At the DFT-r2SCAN level, GaN in R3m (at 2.5 GPa) shows a lowest optical phonon at the zone centre (negative if imaginary) of 90.08 cm⁻¹, a mean electronic relative permittivity of 5.422, a long-wavelength refractive index (mean over directions) of 2.329 and a birefringence (extraordinary less ordinary index) of 0.015. When GaN (hexagonal, P63mc) at ambient pressure is measured, the refractive index is 2.4. When GaN (wurtzite, P63mc) at ambient pressure is measured, the electronic permittivity is 5.47 (300 K).
According to DFT-PBEsol, SnCu2S3 in Imm2 has a computed band gap of 0.00 eV.
At the DD-RSH-CAM level, SnCaN2O8 in C2/m shows a computed band gap of 6.97 eV.
At the DFT-PBEsol level, Al2MgGe2 in P-3m1 shows a lowest optical phonon at the zone centre (negative if imaginary) of 92.68 cm⁻¹.
At the DFT (LDA) level, CuCdSr2 in R3m shows a density of states within about 0.2 eV of the Fermi level of 0.696 states/eV per atom and a mean Fermi velocity of 4.888 10⁵ m/s.
At the MACE-MPA-0 (machine-learned potential) level, Ca2SiGeO6 in Fm-3m shows a shear modulus (Hill average) of 137.9 GPa, a Young's modulus (Hill average) of 329.0 GPa, a highest zone-centre vibration of the computed cell of 861.7 cm⁻¹, a Poisson's ratio (Hill average) of 0.193, a longitudinal speed of sound in a polycrystal of 8.901 km/s and a transverse speed of sound in a polycrystal of 5.489 km/s.
At the DFT-HSE06 level, CaAgAsO4 in I-4 shows a volume of 17.8 Å³ per atom.
According to DFT-r2SCAN, Cs2NaIrCl6 in Fm-3m (-0.8% uniaxial strain along [110]) has a lowest optical phonon at the zone centre (negative if imaginary) of 53.09 cm⁻¹, a mean electronic relative permittivity of 3.082 and a long-wavelength refractive index (mean over directions) of 1.756.
At the RS-DDH level, RbCsSe in F-43m shows a computed smallest direct gap of 3.950 eV.
At the MS-PBEl level, Sr2AlTaO6 in P4/mmm (remark: doubtful: it includes the strain energy of another functional's geometry) shows an energy of formation of -2.97 eV per atom.
At the LAK level, Zr2HfGeO8 in I-4 shows a computed band gap of 4.87 eV.
At the DFT-PBEsol level, Ga4InIrY in P4/mmm shows a density of states within about 0.2 eV of the Fermi level of 0.284 states/eV per atom, a shear modulus (Hill average) of 48.22 GPa, a Young's modulus (Hill average) of 124.7 GPa, an elastic constant C11 of 177.8 GPa, an elastic constant C12 of 52.98 GPa and an elastic constant C13 of 67.56 GPa.
According to DFT (LDA), Cs2GeCl6 in Fm-3m has a mean electronic relative permittivity of 2.945, a long-wavelength refractive index (mean over directions) of 1.716 and a birefringence (extraordinary less ordinary index) of 0.000. As measured, Cs2GeCl6 (Fm-3m) has a refractive index of 1.68 (I1_1, at 589 nm).
At the DFT-r2SCAN level, PdTe5 in P2/m (+1.8% shear strain between [100] and [010]) (remark: without LO-TO splitting) shows a top optical phonon of 176 cm⁻¹.
At the r2SCAN+SOC level, GaZnPdBa in R3m shows a volume of 24.6 Å³ per atom.
According to r2SCAN+D3(BJ), GaIn2Sc3N6 in P3m1 has an energy of formation of -1.10 eV per atom.
According to DFT-PBEsol, NiCu3 in Pm-3m (on the lattice of PtCu3) has a net moment of 0.00 μB per atom.
According to DFT-PBEsol, AgCs5Br4 in I4/mmm has a bulk modulus of 11 GPa.
According to rVV10, PH2F3 in Cmcm (P = 1.5 GPa) has a lowest optical phonon at the zone centre (negative if imaginary) of -40.45 cm⁻¹.
At the GW (G0W0@HSE06) level, BaTa2As2O11 in R-3m (+2.4% biaxial strain in the (11-20) plane, other dimensions held) shows a computed smallest direct gap of 5.157 eV.
According to DFT-r2SCAN, Al2In3P4Sb in R3m (+4.5% (0001) biaxial strain) (remark: doubtful: the gap is so narrow that the bands may be crossed or inverted) has a computed band gap of 0.08 eV.
At the PBEsol+D3(BJ) level, AgCsBr2 in R-3m (in the RbAgBr2 lattice) shows a computed smallest direct gap of 2.467 eV.
According to revPBE0+SOC, ThCdNAs in R-3m (-1.5% uniaxial strain along [11-20]) has a computed band gap of 1.52 eV.
At the PET-OMAD-S (machine-learned potential) level, Zn3Cd2S3Te2 in R3m shows an elastic constant C44 of 17.86 GPa, a Poisson's ratio (Hill average) of 0.334, a longitudinal speed of sound in a polycrystal of 3.987 km/s, a transverse speed of sound in a polycrystal of 1.991 km/s and an elastic Debye temperature of 228.2 K.
According to DFT-HSE06, WBi2O6 in Aea2 (ε = -2.25% along [010], all other strain components zero) has a computed band gap of 3.21 eV.
According to DFT-HSE06, Al2Se3 in Imm2 has a computed smallest direct gap of 2.498 eV. In the lab, Al2Se3 (wurtzite, P63mc) shows a band gap of 3.1 eV (298 K).
At the r2SCAN+rVV10 level, Ir2NiCo9 in P-62m shows a volume of 11.3 Å³ per atom.
According to DFT-PBEsol, YMgNO in Pmc21 has a mean electron mass of 0.30 electron masses.
At the DFT-r2SCAN level, PbLiP in P4/nmm shows an energy of formation of -0.35 eV per atom.
At the DFT-HSE06 level, Zr3Sb2O3 in Cmcm (remark: doubtful: it includes the strain energy of another functional's geometry) shows an energy of formation of -1.84 eV per atom.
At the DFT-PBEsol level, ScAl2In3Se6 in Cm shows a shear modulus (Hill average) of 25.83 GPa, a Young's modulus (Hill average) of 66.18 GPa, a highest zone-centre vibration of the computed cell of 315.2 cm⁻¹, an energy of mixing from ScInSe2 and AlInSe2 in the R3m structure of 19.66 meV/atom, a Poisson's ratio (Hill average) of 0.281 and a longitudinal speed of sound in a polycrystal of 3.942 km/s.
At the DFT-HSE06 level, GeTe2 in Fdd2 (+3% biaxial strain in the (001) plane, other dimensions held) shows a computed band gap of 1.43 eV. When GeTe2 (phase not stated) is measured, the optical gap is 0.82 eV (film, annealed at 100 °C, partly crystallised, Tauc plot).